First-principles data

| Formula | Space group | System | Theory | Remark | Result |
|---|---|---|---|---|---|
| monoclinic ZrO2 | P21/c | Rh on Zr's site, net spin 1 μB at charge -4 and 0 μB at charge -5, in a metastable form at charge -4 | HSE06 | one charge is never the lowest (negative U); it has rearranged away from the named sites | mass-weighted displacement ΔQ between the charge states (-4/-5) 7.23 amu^½ Å; largest displacement of an atom between the charge states (-4/-5) 0.69 Å |
| HfO2(-111) (monoclinic, chlorinated surface, 9.2 Cl/nm²) | - | reaction Hf(tfac)2* + 2 Cl* → Hf vacancy + HfCl2(tfac)2(g) (tfac = trifluoroacetylacetonate) at a top Hf atom (originally bonded to 4 O and 3 Cl), simulation cell with a 1.31 nm² cross-section parallel to the surface | HSE06-D3(BJ)//r2SCAN+rVV10 | not checked against measurements; includes the strain of a crowded layer; may include a rearrangement of the surface | desorption energy of the etch product 2.27 eV |
| bare a-InGaZnO4 surface | - | surface Zn atom (bonded to 3 O, and to N of the adsorbate; 1.2 Å below the adsorbate-free surface's top heavy atom) beside reacted Ti(NMe2)4 (split into C6H18N3Ti (on O and Zn) and C2H6N (on Ga)), 0.86 nm⁻² coverage | r2SCAN ΔSCF on r2SCAN+rVV10 geometries | its lab check passed, but had no case like this; one small patch, and a learned potential made the glass; other products may be lower | core-level Zn 2p3/2 binding-energy shift (relative to the substrate's own line) 0.30 eV; initial-state part of the Zn 2p3/2 shift (relative to the substrate's own line) 0.47 eV; final-state (screening) part of the Zn 2p3/2 shift (relative to the substrate's own line) -0.17 eV |
| HfO2 on the In-terminated (001) face of InP | - | In atom (bonded to 1 H at 1.72 Å, 1 O at 2.16 Å and 2 P at 2.55 to 2.56 Å; 0.5 Å into the InP from the interface) in a stack | r2SCAN ΔSCF on HSE06 geometries | atoms' shifts narrowly missed their lab check; one small model of the interface | core-level In 3d binding-energy shift (relative to the mean line inside the InP) 0.16 eV |
| transfer of CH3 from adsorbed Si(CH3)2(OC(CH3)(CHC(CH3)(O))) to the Ir(111) surface to leave adsorbed Si(CH3)(OC(CH3)(CHC(CH3)(O))) | - | - | RPBE//rev-vdW-DF2 | not checked against measurements | reaction energy (each species adsorbed separately) -0.37 eV |
| α-quartz SiO2 | P3221 | vacancy of Si next to interstitial H, charge 0, spin 1/2, about C1 symmetry, nucleus: Si with 4 O at 1.59 to 1.71 Å, 2.46 Å from the atom with the most spin | r2SCAN on HSE06 geometries | the isotropic part lacks core polarization | isotropic ²⁹Si hyperfine coupling a 12.1 MHz; axial ²⁹Si hyperfine coupling b (A∥ = a + 2b) 0.62 MHz |
| clean strained Ge(001)-(2×1), ε∥ = −3.0% | - | reaction Ge2H6(g) → GeH3* + GeH3* (dissociative adsorption; the two halves go to facing atoms of two dimer rows) at whichever two nearby dimer atoms give the lowest path (bare Ge and bare Ge), cell cross-section 2.41 nm² parallel to the surface | RPBE//r2SCAN+rVV10 | r2SCAN+rVV10 missed its lab check on barriers | activation barrier (from the adsorbed state) 0.83 eV; transition-state energy (relative to the separated reactants) 1.04 eV; reverse barrier 1.54 eV; overall barrier (largest rise from any state to a later one) 1.04 eV |
| the first transition state in the aqueous cleavage of the Si-O bond of Si(OH)-O at a corner of the prism Si6O9, on the edge between its two triangles, whose other corners bear H (a cluster model of SiO2) by HF2⁻ | - | 3 further explicit waters, etchant at 1 mol/L, associative path; at this point: Si-F forms | B3LYP-D4/C-PCM | - | Si-O distance (bond to the leaving group) 1.646 Å; magnitude of the imaginary frequency 152 cm-1; Si-F distance (forming bond) 2.174 Å; angle between the forming bond and the bond to the leaving group 83 degrees |
| two-atom system of uncharged Ne and Ir in free space | - | lowest electronic state found, relative to the separated-atom limit | scalar-relativistic Hartree-Fock | not checked against measurements | interaction energy (0.6 Å apart) 619.6 eV; interaction energy (0.7 Å apart) 354.9 eV; interaction energy (0.8 Å apart) 215.7 eV |
| bare Ru(0001) | - | surface Ru atom (bonded to 9 Ru, and to F of the adsorbate; level with the adsorbate-free surface's top heavy atom) beside reacted SiMe3F (split into C2H6FSi (on Ru) and CH3 (on Ru)), coverage 0.99 per nm² | r2SCAN on r2SCAN+rVV10 geometries | other products may be lower | Bader charge of Ru (ground state) 0.08 e; Bader charge of Ru (with the core hole, counting its charge) -0.20 e |
| gas-phase ion-pair formation e⁻ + Mo(O)EtCl → MoEtCl⁺ + O⁻ + e⁻ | - | - | PBE0-D3(BJ)//ωB97X-D3(BJ) | not checked against measurements; a ground state's spin is unsure | thermochemical threshold energy at 0 K 12.26 eV |
| reaction H2O* + O* → 2 OH* on Si-terminated IrSi(011) (axes b < a < c) | - | - | r2SCAN+rVV10//rev-vdW-DF2 | the same calculation in rev-vdW-DF2 missed its lab check | activation barrier from the separately adsorbed reactants 0.16 eV |
| β-silicon nitride | P6_3/m | interstitial nitrogen, charge 0, C1 but nearly Cs symmetry, local vibrational mode: the 2nd highest of 2, an asymmetric Si-N-Si stretch, in a phonon gap | r²SCAN | its lab check passed, but had no case like this | isotope shift of the harmonic wavenumber (¹⁵N in place of ¹⁴N at the defect's N) -7.1 cm-1; isotope shift of the harmonic wavenumber (¹⁵N in place of ¹⁴N at an N 1.32 Å from the defect's N) -9.6 cm-1 |
| YAG (Y3Al5O12) | Ia-3d | Si on O's site, with the pure elements as reservoirs | HSE06 | not checked against measurements | formation energy with Fermi level in mid gap 7.51 eV; most stable charge with Fermi level in mid gap 4 e; formation energy with Fermi level at valence band top (charge +4) -5.08 eV; formation energy with Fermi level at valence band top (charge +2) 2.52 eV; formation energy with Fermi level at valence band top (charge 0) 11.52 eV; formation energy with Fermi level at valence band top (charge -2) 22.01 eV |
| substitutional Cl on the O site in amorphous Ga-Zn-O (Ga:Zn = 1:1) | - | O site with bond lengths of 1.92, 1.96 Å (O–Ga) and 2.00, 2.21 Å (O–Zn) before defect formation, εF at the CBM, μ = ½E(Cl2) and ½E(O2) | HSE06 | a learned potential made the glass; not checked against measurements; one site in one model; the ion has left its site, so it's more like an interstitial near a neutral vacancy; includes a lasting rearrangement of the glass | formation energy (charge -1) 2.36 eV |
| CCCHCCC* dissociation into CHCCC* and C2* on Mo(321) | - | - | optB88-vdW//rev-vdW-DF2 | the same calculation in rev-vdW-DF2 missed its lab check | activation barrier from the adsorbed reactant 0.84 eV |
| gaseous InCl2(OSiMe3)⁺ | - | doublet, cation of: dichloro(trimethylsiloxo)indium | ωB97X-D3(BJ) | - | zero-point energy 3.147 eV |
| gaseous triethoxyarsine (As(OEt)3) | - | C atom (bonded to 3 H and C; one of 3 alike), isolated-molecule calculation | r2SCAN+rVV10 | - | bond length C-H 1.09 Å; bond length C-C 1.51 Å |
| gaseous ReCp(CO)2(PF3) | - | - | ωB97M-V//PBE0-D3(BJ) | - | ground-state spin multiplicity 1 |
| V_O near the a-HfO2/a-InGaZnO4 interface | - | 1.9 Å into the amorphous HfO2 from interface 1, total charge +2, reaction: H in the O vacancy + H on a nearby anion → the vacancy + H2 | HSE06 + transition-state theory with a kT/h prefactor | one path at one site in one model; the reactants have a lower arrangement; not checked against measurements | log10 of the zero-point-corrected forward rate per second (at 125 °C) 7.9; log10 of the zero-point-corrected forward rate per second (at 400 °C) 10.2 |
| two-atom system of uncharged He and Se in free space | - | lowest electronic state found, relative to the separated-atom limit | scalar-relativistic MP2 | not checked against measurements | interaction energy (0.7 Å apart) 55.81 eV; interaction energy (0.8 Å apart) 32.73 eV; interaction energy (0.9 Å apart) 19.44 eV; interaction energy (1 Å apart) 11.78 eV; interaction energy (1.1 Å apart) 7.386 eV; interaction energy (1.2 Å apart) 4.866 eV |
| an isolated pair of neutral Sc and Mn atoms | - | lowest electronic state found, relative to the separate atoms | scalar-relativistic CCSD(T) | not checked against measurements; less sure, as one determinant describes the pair poorly | interaction energy (1.4 Å apart) 7.269 eV; interaction energy (1.5 Å apart) 4.462 eV; interaction energy (1.6 Å apart) 2.931 eV; interaction energy (1.8 Å apart) 1.450 eV |
| Al(CH3)2(ads) on Cu(111) | - | - | rev-vdW-DF2 | - | shortest bond from adsorbate Al to surface Cu 2.58 Å; Al-C bond length within the adsorbate 1.98 Å; C-H bond length within the adsorbate 1.10 Å |
| silver | Fm-3m | substitutional nickel | PBEsol + defect scattering theory | - | residual resistivity in the dilute limit 0.625 μΩ cm per at.% |